DFT results

compound & space group & system & theory & remark & surface energy per unit area [J/m²] & measured \\
\hline
(001) triclinic PbGeS2 surface & P1, triclinic & - & r2SCAN+rVV10 & - & 0.25 & - \\
(10-14) rhombohedral Mg2PoTe surface & R-3m, rhombohedral & - & r2SCAN+rVV10 & - & 0.37 & - \\
NdLuO2Se & Pnnm & (010) surface & r2SCAN & - & 0.80 & - \\
ThOsSi3 & I4mm & (103) surface & r2SCAN & - & 1.81 & - \\
V7Pt & I4/mmm & (001) surface & PBE & - & 2.68 & - \\
(311) cubic LiYPtSb surface & F-43m, cubic & - & r2SCAN & - & 0.08 & - \\
AcRhAlSi2 & I4mm & (101) surface & r2SCAN & - & 1.42 & - \\
BaPd & Fm-3m & (100) surface & r2SCAN+rVV10 & - & 0.50 & - \\
(112) tetragonal CaGaSi surface & I41md, tetragonal & - & r2SCAN & - & 0.77 & - \\
(110) cubic LiRuGa2 surface & Fm-3m, cubic & - & r2SCAN+rVV10 & - & 1.30 & - \\
(110) beta-calcium tetraborate surface & - & - & r2SCAN & - & 1.03 & - \\
Ca2LaMg4Ge4 & Immm & (001) surface & r2SCAN & - & 0.80 & - \\
(11-21) hexagonal ScRuGe surface & P-62m, hexagonal & - & r2SCAN & - & 1.80 & - \\
(0001) rhombohedral CsLuTh3As5 surface & R3m, rhombohedral & another termination & PBE & - & 0.61 & - \\
Li2Sr2Ta3O10 & I4/mmm & (101) surface & r2SCAN & - & 1.16 & - \\
Pa3Sb & Pm-3m & (110) surface & PBE & - & 1.54 & - \\
(110) tetragonal LiHf4IrBi2 surface & I4/mcm, tetragonal & another termination & r2SCAN & - & 0.75 & - \\
Zr3Tc2Ga3B & P63/mcm & (21-30) surface & r2SCAN & - & 1.96 & - \\
alpha-Sn & Fd-3m & (311) surface & PBE & - & 0.59 & Sn (I41/amd): mean surface energy 0.68 J/m² (polycrystal) \\
(10-10) hexagonal ZnSc2Ga2O7 surface & P63mc, hexagonal & another termination & r2SCAN & may be polar & 1.59 & - \\
GaAl3O6 & Cm & (20-1) surface & r2SCAN & - & 1.35 & - \\
(10-12) hexagonal BaAlSi surface & P63/mmc, hexagonal & - & PBE & - & 0.62 & - \\
(010) monoclinic K7LiSc8Cl16F16 surface & C2, monoclinic & - & r2SCAN & - & 0.27 & - \\
(001) monoclinic Li8HgCd3Cl16 surface & Pm, monoclinic & - & r2SCAN+rVV10 & - & 0.33 & - \\
K2Zr11NbTe8 & Pmma & (010) surface, another cut & r2SCAN & - & 0.29 & - \\
Ca3La8N9H2 & C2/m & (100) surface & r2SCAN+rVV10 & - & 0.86 & - \\
(001) tetragonal Hg5In5As6Se4 surface & P-4m2, tetragonal & - & PBE & - & 0.13 & - \\
(0001) hexagonal CsPd2Pb3 surface & P-6m2, hexagonal & another termination & r2SCAN+rVV10 & - & 0.67 & - \\
(103) orthorhombic ScPS surface & Pnma, orthorhombic & - & r2SCAN & - & 0.83 & - \\
(001) tetragonal ThRu2Si2 surface & I4/mmm, tetragonal & - & r2SCAN+rVV10 & - & 1.91 & - \\
PdPt5Sn2 & I4mm & (103) surface & r2SCAN & - & 1.41 & - \\
(13-2) monoclinic Cs4Zr6SbTe11 surface & Pm, monoclinic & - & r2SCAN & - & 0.23 & - \\